Computed values

Formula	System	Method	Remark	Result
α-cristobalite SiO2(101) with 4.9 single silanols per nm²	O atom (in C6H19HfInN3O2; bonded to H and In; accepting an H bond from O) of the adsorbed product of the step In-O-H* + Hf(NMe2)4 → In-O-Hf(NMe2)3* + HNMe2 (earlier: InMe3 binds at O-H and loses Me as CH4, then H2O replaces the grafted group's Me with OH, releasing CH4 (twice)), coverage 0.61 per nm²	r2SCAN on r2SCAN+rVV10 geometries	the product may have lower forms	Bader charge of O (ground state) -1.26 e; Bader charge of O (with the core hole, counting its charge) -0.79 e; adsorbate's gain of Bader electrons with the core hole (which overstates the charge transfer) 0.15
alpha-Al2O3	Bi-for-Al substitution, defect charge of -2	r²SCAN	-	Bader charge of O (one atom 4.2 Å from the defect's centre) -1.66 e
monoclinic HfO2	Rh dopant on a Hf site (RhHf), charge -1, atom: O with 3 Hf at 2.06 to 2.11 Å, 2.8 Å from the defect	r²SCAN	-	Bader charge of O (ground state) -1.30 e; change in the Bader charge of O (from the perfect crystal) 0.05 e